Computed values

hydroxylated α-Al2O3(0001) surface with 15.3 bridging OH groups per nm², band of the Al-O stretch of OH bonded to two Al (mixed with the motion of the slab's own bonds; 3 modes per cell) at the reacting site after the step O-H* + HfI4 → O-HfI3* + HI, simulation cell of 1.4 nm² by rev-vdW-DF2 (remark: not checked against measurements; the product may have lower forms; less sure, as it couples to atoms that were held) -> IR band intensity per simulation cell (electric field along the surface normal) 21 km/mol
(101) surface of α-cristobalite SiO2 with 4.9 Q³ silanols/nm², band of the O-H stretch of OH bonded to Si (one mode per cell) at the reacting site after the step O-H* + SiMe3Cl → O-SiMe2Cl* + CH4, simulation cell of 1.6 nm² by rev-vdW-DF2 (remark: not checked against measurements; the product may have lower forms) -> IR band intensity per simulation cell (electric field along the surface normal) 10 km/mol